Simulation summary

We ran PBE0-D3(BJ)//ωB97X-D3(BJ) on the metathesis reaction Al(C2H5)2Cl + Zn(C2H5)2 → Al(C2H5)3 + Zn(C2H5)Cl in the gas phase (remark: not checked against measurements) and found that its reaction enthalpy at 298 K is 11.7 kJ/mol.

When a pair made of substitutional Mg and substitutional Be in C (Fd-3m, No. 227) (ground-state configuration in each charge state) is calculated with DD-r2SCAN, the relaxation volume (charge -2, Fermi level at the valence band top) is 11.2 Å³, the relaxation volume (charge -2, Fermi level at the conduction band bottom) is 9.5 Å³, the slope of the formation energy with tensile biaxial strain in the (001) plane (charge -2, Fermi level at the valence band top) is -588 meV/%, the slope of the formation energy with tensile strain under uniaxial stress along [110] (charge -2, Fermi level at the valence band top, minimum over orientations) is -372 meV/% and the slope of the formation energy with tensile strain under uniaxial stress along [110] (charge -2, Fermi level at the valence band top, maximum over orientations) is -210 meV/%.

We ran r2SCAN ΔSCF on a pair made of a Ti atom occupying a Mo lattice site and a C atom occupying a S lattice site in 2H-MoS2 (2H polytype, at the measured lattice, charge 0, atom: S with 1 C at 2.01 Å, 2 Mo at 2.42 Å and 1 Ti at 2.43 Å, 2.0 Å from the defect) (remark: such values missed their lab check, which had only other elements) and found that its initial-state part of the S 2p shift (relative to the perfect crystal) is 0.57 eV.

When the Rh_Al defect in the topmost plane of the Al-terminated (110) surface of Al3Ti is calculated with rev-vdW-DF2, the height of Rh above the clean surface's top atoms is -0.17 Å, the displacement of Rh from the lattice site is 0.17 Å, the distance from Rh to the nearest Al is 2.47 Å, the distance from Rh to the nearest Ti is 2.72 Å, the Bader charge of Rh is -2.03 e and the largest displacement of a host atom is 0.11 Å.

We ran LAK on r2SCAN geometries on an O atom (bonded to 3 In and 1 Ga; to 2 In and 1 Ga without the defect; 2.76 Å from the defect) at interstitial H (charge -1; as a hydroxyl; nearest metals Ga at 2.5 Å, In at 2.7 Å, In at 2.8 Å, In at 3.0 Å and Ga at 3.0 Å) in amorphous 2:3:1 indium-gallium-zinc oxide (remark: such values missed their lab check; a learned potential made the glass; it may ionize in a larger cell; metals trap two of the electrons, and in HSE06 such forms are almost never as stable as charge +1) and found that its quadrupole coupling C_Q of ¹⁷O is -2.77 MHz.

When a pair made of a Ti atom occupying an Al lattice site and a Be atom occupying an Al lattice site in wurtzite AlN (ground-state configuration in each charge state) is calculated with DFT-HSE06 (remark: not checked against measurements), the relaxation volume (charge 0) is -2.0 Å³, the slope of the formation energy with tensile biaxial strain in the (001) plane (charge 0) is 9 meV/%, the slope of the formation energy with tensile strain under uniaxial stress along [100] (charge 0, minimum over orientations) is -1 meV/% and the slope of the formation energy with tensile strain under uniaxial stress along [100] (charge 0, maximum over orientations) is 5 meV/%.

We ran DFT-r2SCAN on a Ga atom (with a share of the trapped electrons; neighbours O at 1.83, 1.86 and 1.96 Å; nearest metal In at 2.62 Å; 3.91 Å from the defect) at interstitial H (charge -1; as a hydroxyl; nearest metals Zn at 2.4 Å, Ga at 2.4 Å, Ga at 2.4 Å, Ga at 2.5 Å and Ga at 2.7 Å) in amorphous 1:4:1 indium-gallium-zinc oxide (remark: a learned potential made the glass; metals trap two of the electrons, and in HSE06 such forms are almost never as stable as charge +1; includes a lasting rearrangement of the glass) and found that its gain of s electrons in the atom's sphere (relative to the same atom without the defect) is 0.08.

When the metathesis reaction TaH2Cl3 + SiH4 → TaH3Cl2 + SiH3Cl in the gas phase is calculated with ωB97M-V//ωB97X-D3(BJ) (remark: not checked against measurements), the activation enthalpy at 298 K (from separated reactants, singlet path) is 74.8 kJ/mol.

We ran HSE06 on r2SCAN geometries on Ge_i in amorphous Si4O5N2 (net charge 0, mean of the cells) (remark: not checked against measurements; a learned potential made the glass) and found that its barrier to migrate 10 Å from its lowest site is 3.57 eV.

We ran r2SCAN+rVV10 on the reaction O-H* + SnBr4 → O-SnBr3* + HBr (first ligand exchange) on rutile SnO2(110), hydroxylated with 4.7 terminal OH/nm² and 4.7 bridging OH/nm² (1.29 nm² supercell) (remark: sensitive to the slab's thickness) and found that its length of the new Sn-O bond in the product is 1.96 Å.

When a (110)-oriented SrTiO3/CaTiO3 perovskite superlattice (3 and 1 cation planes in turn, stress-free, space group Pnc2, pseudocubic axes a ≤ b, single domain at 0 K and fixed strain) is calculated with DFT (LDA) (remark: the same calculation in r2SCAN+rVV10 missed its lab check; the cell is polar, so this may be a frozen ferroelectric's response; omits the quantum motion that keeps real SrTiO3 non-polar), the lowest principal static permittivity is 105, the middle principal static permittivity is 227 and the highest principal static permittivity is 272.

When a pair made of an Y atom occupying a Hf lattice site and a W atom occupying a Hf lattice site in ordered Hf0.5Zr0.5O2 (Pc, No. 7) (polar orthorhombic phase, Hf and Zr in alternate (001) planes, charge 0, spin 1/2, about C1 symmetry, nucleus: Zr with 7 O at 2.02 to 2.27 Å, 3.41 Å from the atom with the most spin) is calculated with r2SCAN on HSE06 geometries, the net spin on the atom (in its Voronoi cell) is 0.010 electrons.